rev-vdW-DF2 predicts that MoOI3 adspecies on the Si termination of tetragonal MoSi2(112) (remark: some starts fell apart, so it may be short-lived) has a nearest-neighbour Mo_ads–Si_surf distance of 2.51 Å, a shortest Mo-Mo bond length at the adsorbate/surface interface of 3.22 Å, a nearest-neighbour I_ads–Si_surf distance of 2.62 Å, a nearest-neighbour O_ads–Si_surf distance of 1.74 Å, a nearest-neighbour O_ads–Mo_surf distance of 2.44 Å and a max. Mo-I bond length (adsorbate) of 2.97 Å.